## wurtz-kesterite Li2Se4SnZn, conduction electrons
r²SCAN+SOC results
thermopower S with 1e+18 carriers/cm³ at 900 K: -649 μV/K
thermopower S with 1e+19 carriers/cm³ at 900 K: -453 μV/K
thermopower S with 1e+20 carriers/cm³ at 900 K: -272 μV/K
thermopower S with 1e+21 carriers/cm³ at 900 K: -121 μV/K

## ZnMnAl4Se8 (P-4)
r²SCAN+rVV10 and HSE06 results
remark: signs depend on the cell's orientation
piezoelectric stress coefficient e14: 0.11 C/m²
piezoelectric stress coefficient e15: 0.00 C/m²
piezoelectric stress coefficient e31: -0.01 C/m²
piezoelectric stress coefficient e36: 0.14 C/m²

## Ba3Mg2Sb4 (C2/m, #12)
r²SCAN+SOC results
remark: The undoped crystal's own electrons and holes change the coefficient by 10 μV/K or more up to 10²⁰ per cm³ at 300 K, up to 10²⁰ at 600 K and up to 10²⁰ at 900 K, and the second set's often at heavier doping and lower temperature too. Those values, of which some even have their sign reversed, hang on the overlap, and on giving electrons and holes the same relaxation time. r2SCAN can close a real gap. HSE06 gives these bands no gap
σ/τ (undoped, best-conducting axis, 300 K): 15 ×10¹⁸ per Ω m s
σ/τ (undoped, best-conducting axis, 600 K): 23 ×10¹⁸ per Ω m s
σ/τ (undoped, best-conducting axis, 900 K): 30 ×10¹⁸ per Ω m s
second-largest principal value of intrinsic σ/τ at room temperature: 11 ×10¹⁸ per Ω m s
second-largest principal value of intrinsic σ/τ at 600 K: 15 ×10¹⁸ per Ω m s
second-largest principal value of intrinsic σ/τ at 900 K: 19 ×10¹⁸ per Ω m s

## Ga4HgSb4Te (R3m, #160), at 300 K
r²SCAN+rVV10 results
wavenumber below which modes carry 50% of the heat in a polycrystal with 100 nm grains: 58 cm-1
wavenumber below which modes carry 90% of the heat in a polycrystal with 100 nm grains: 94 cm-1